DFT results

In2Ag2Ca in Fmmm, Sc on the Ca site, 1 in 6 | r2SCAN meta-GGA | density of states within about 0.4 eV of the Fermi energy 0.408 states/eV per atom
WTi2SnS8 in C2/m, neutral W interstitial, 36-atom cell | DFT (PBEsol) | density of states within about 0.4 eV of the Fermi energy 0.348 states/eV per atom
InAu4 in C2/m | r²SCAN+D3(BJ)-ATM | density of states within about 0.4 eV of the Fermi energy 0.277 states/eV per atom
Ti3Co2Cu3 in P-62m, Au substituting for Cu, 1 in 9 | DFT (PBEsol) | density of states within about 0.4 eV of the Fermi energy 0.707 states/eV per atom